Computed values

compound, symmetry, case, theory, remark, γ_surf [J/m²]
LaCuO3, Pbcm, "(010) surface, 19.0 Å film", DFT (PBEsol), -, 0.99
VPt4(110) surface, #87, 4.3 Å slab, r²SCAN+SOC, doubtful: it includes the strain energy of another functional's geometry, 2.37
RhZn2Ga(0001) surface, #194, 11.9 Å slab, r2SCAN meta-GGA, -, 1.15
CoPt5Ni6(001) surface, #71, 5.6 Å slab, PET-OMat-S (machine-learned potential), -, 2.05
ScNiAl2, Cmcm, "(001) surface, 10.0 Å film", SevenNet-0 (machine-learned potential), -, 1.52
Pt4Pd3, Immm, "(010) surface, 7.8 Å film", HSE06 hybrid DFT, doubtful: it includes the strain energy of another functional's geometry, 1.77
SrMg3SnN4(010) surface, #8, 5.2 Å slab, DFT (PBEsol), -, 1.63
C2S (Ca2SiO4), #15, "(001)-oriented surface, 14.9 Å slab", r2SCAN meta-GGA, -, 0.80